First-principles data

Al (space group #225), cleavage fracture on a (111) plane decorated with Hf_Al substitutional defects, 3.63 Hf atoms/nm² (1 per 4 primitive surface cells), charge-neutral supercell, cleaved between atomic layers 2.30 Å apart
functional: RPBE on rescaled r2SCAN geometries
remark: not checked against measurements
change in the rigid work of separation per Hf atom (from the pure crystal's): 0.44 eV
peak traction (in rigid separation, estimated at r2SCAN's peak opening): 12.4 GPa
relative change in the peak traction (from the pure crystal's, estimated at r2SCAN's peak opening): 14.6 %